DFT results

- bare W(110), surface W atom (bonded to 10 W, and to Cl of the adsorbate; level with the adsorbate-free surface's top heavy atom; one of 6 alike) beside the adsorbed product of the step TiCl3* → TiCl2* + Cl* (earlier: TiCl4 dissociates at its bond to Cl), coverage 0.88 per nm²: PBEsol ΔSCF on r²SCAN+rVV10 geometries (remark: its lab check passed, but had no case like this; the product may have lower forms) W 4f7/2 BE (vs. E_F, one-point calibration to experiment) 31.23 eV, XPS chemical shift of W 4f7/2 from the substrate component -0.16 eV